Task: estimate the PET-OMAD-S (machine-learned potential) result for AlGa₂In₂P₅ (I4̄m2).
Answer: bulk modulus B_0 73 GPa

Task: estimate the r2SCAN meta-GGA result for PbFe (Cmmm).
Answer: theoretical band gap 0.00 eV

Q: What does HSE06 hybrid DFT give for InB₃Sb₂As₂ (Amm2) (-4.5% biaxial strain in (001), no Poisson relaxation) (remark: without LO-TO splitting)?
A: The highest-frequency Γ mode without LO–TO splitting is 673 cm^-1.

Task: estimate the PET-OMat-S (machine-learned potential) result for CdLiSeI (R3m).
Answer: Voigt–Reuss–Hill shear modulus 9.86 GPa, polycrystalline Young's modulus (Hill) 26.35 GPa, C11 48.44 GPa, C12 23.42 GPa, C13 15.14 GPa and C33 40.00 GPa

Task: estimate the r2SCAN meta-GGA result for WAlN₃ (Ama2).
Answer: hole effective mass (harmonic mean over directions) 1.658 mₑ

Task: estimate the HSE06+D3 result for CaClI (C2/m) (uniaxial strain ∥ [001]: +3%, transverse dimensions constant).
Answer: average nearest-neighbor distance 2.894 Å, shortest Ca nearest-neighbour distance 2.762 Å and first-shell Ca bond distance (max.) 2.776 Å

Q: What does HSE06 hybrid DFT give for Pt₂KAs₂ (I4/mmm)?
A: The cell volume per atom is 23.6 Å³/atom.

Q: What does r2SCAN+rVV10 give for InCd₂CuSe₄ (Cm) (+1% biaxial strain parallel to (010))?
A: The cell volume per atom is 26.5 Å³/atom.